Sr(OH)Br (strontium hydroxide bromide) (space group C2/m) by r2SCAN shifted to the HSE06 gap => long-wavelength refractive index 1.68, ε_inf 2.84, refractive index at 589 nm 1.71, long-wavelength birefringence 0.012, birefringence (λ = 589 nm) 0.012, Abbe number (ν_d) 42
Ba3Se2S (space group P-3m1) by r2SCAN+rVV10 => bulk modulus B 42 GPa
BaY2Te4 (space group Cmcm) by r2SCAN+rVV10 => d_NN(Y–Te) 2.98 Å, d_NN(Ba–Te) 3.39 Å
ScFeCoSi2 (space group I-4m2) by r2SCAN meta-GGA => scandium 3d occupation number per atom 1.9, normalized first moment of the occupied Sc 3d projected density of states about E_F -2.26 eV, iron 3d occupation number per atom 7.1, normalized first moment of the occupied Fe 3d projected density of states about E_F -1.64 eV, cobalt 3d occupation number per atom 8.0, normalized first moment of the occupied Co 3d projected density of states about E_F -1.98 eV